* ordered In0.5Ga1.5O3 (space group Cm): HSE06 theoretical band gap 3.31 eV; vs measured: In0.5Ga1.5O3 (alloy): band gap = 4.55 eV (film)
* Heusler Co2MnSn, interstitial C atom: r2SCAN ΔV on adding one C atom 12.2 Å^3, ΔM_tot of the cell on adding one C atom 0.71 μ_B
* lutetium pyrosilicate (110) (space group C2/m): r2SCAN+rVV10 semilocal electron affinity χ = E_vac − EC 2.21 eV, E_vac − E_VBM (semilocal DFT) 7.40 eV
* calcium hexaboride (111) (space group Pm-3m): r2SCAN r²SCAN adsorption energy of O -1.665 eV
* La2N (space group R-3m): r2SCAN+D4 cell volume per atom 26.2 Å3/atom
* La4Ga2O9 (space group P21/c), substitutional Ta impurity at the Ga site: the study of a defect in HSE06 (with r2SCAN's lattice and size correction) HSE06 donor ionization energy 1.36 eV, HSE06 defect acceptor level above the VBM 4.48 eV, deepest defect level from the nearest band edge (HSE06) 1.36 eV
* MgCdSeS (space group P3m1): HSE06 theoretical smallest valence-to-conduction band separation at the same k-point 2.72 eV, theoretical band gap with SOC 2.64 eV, crystallographic density Dx 3.98 g/cm^3, decomposition energy (negative if stable) 62 meV/atom
* Gd2HgO4 (100) (space group C2/m): r2SCAN surface energy per unit area 0.63 J m-2
* spinel calcium chromite (100): r2SCAN+U adsorption energy of atomic hydrogen on a surface anion 0.37 eV
* ThHg3 (21-30) (space group P63/mmc): r2SCAN surface energy per unit area 0.80 J m-2
* CaY2Se4 (001) (space group P2/m): r2SCAN surface energy per unit area 0.52 J m-2
* rock-salt LiBr (space group Fm-3m): r2SCAN bulk elastic modulus 28 GPa; vs measured: bulk modulus = 24.7 GPa
* ZrTaNi6 (space group P-6m2): r2SCAN shear modulus μ 90 GPa, modulus of elasticity in tension 237 GPa
* Ta5Ga2C3 (0001) (space group R-3m): r2SCAN (remark: on the Ta side of (0001), next to Ta) r2SCAN H2O* dissociation barrier 0.35 eV, r2SCAN transition-state energy for H2O dissociation -0.423 eV, r2SCAN energy of H2O fragments coadsorbed on neighboring sites -2.57 eV
* GdMgNi4 (110) (space group F-43m): r2SCAN surface energy per unit area 1.85 J m-2
* HgAs2O6 (space group P-31m): r2SCAN elongation of the equilibrium crystal shape 1, particle flatness (Wulff model) 1.13, percentage of total facet area from the dominant form in the equilibrium morphology 53 %, mean surface energy of the equilibrium morphology 0.66 J m-2, formation energy at a particle size of 5 nm -1.076 eV per atom, sphericity Ψ of the equilibrium particle shape 0.93
* Al8Sb7N (space group F-43m): r2SCAN net magnetization 0.00 μB per atom
* ordered Sr0.25Ca0.75O (space group Pm-3m), start: r²SCAN: G0W0 from r2SCAN minimum direct G0W0 band gap (r2SCAN starting point) 6.09 eV, minimum direct gap minus fundamental gap from G0W0 on top of r2SCAN 0.00 eV
* Sr2AuP (space group P21/m), Fe on Au's site: r2SCAN+rVV10, against HSE06's band edges donor transition level below the conduction band minimum 0.10 eV, depth of the deepest CTL from the closest band edge 0.60 eV
* BaErAl3SiO3N4 (space group P63mc): HSE06 (remark: 4f levels left out) theoretical smallest valence-to-conduction band separation at the same k-point 3.90 eV, theoretical band gap with SOC 3.88 eV
* Ba2W2N5 (space group C2/m): HSE06+D3 cell volume per atom 16.2 Å3/atom
* mitrofanovite Pt3Te4 (space group R-3m): r2SCAN+D4 ΔEf -0.41 eV per atom
* Cr7RuN16 (space group P-6m2): HSE06 theoretical band gap 0.00 eV
* zirconium monochloride (space group R-3m): r2SCAN+D4 bulk elastic modulus 37 GPa
* Ag2SbSe3 (space group Pnma), neutral Ag vacancy: r2SCAN+rVV10 M_tot(with vacancy) − M_tot(pristine) 0.00 μ_B
* Ag2MgGeTe4 (space group I-4): evGW0 from r2SCAN smallest direct gap from eigenvalue self-consistent GW0 1.30 eV
* Sc4C3 (space group I-43d): an optimally tuned hybrid (PBE-based) theoretical Eg,dir − Eg,fund (OT hybrid functional) 0.00 eV, tuned percentage of short-range HF exchange 10.2 %, Wannier function spread (tuning orbital) 2.89 Å²
* BaPtSb (space group P-6m2): r2SCAN cell volume per atom 29.9 Å3/atom
* Nb3Sb2Te5 (space group Pm-3m), non-spin-polarized: r2SCAN+rVV10 crystallographic density Dx 8.04 g/cm^3, cohesive energy (E_coh) 4.34 eV per atom
* CuMnO2 (space group C2/m), ion: O, by: vacancy, directions: 1: r2SCAN+U (on a learned potential's structures, which DFT didn't relax again where its forces were small, with any size correction from that potential's own relaxations) (remark: here with no correction for the supercell's size) migration energy for vacancy-mediated O diffusion along the most favorable pathway 0.87 eV
* PtBiSb (space group P213): r2SCAN+rVV10 shear modulus μ 49 GPa, modulus of elasticity in tension 128 GPa
* Ta3O6N (space group Cm): r2SCAN+rVV10 bulk elastic modulus 213 GPa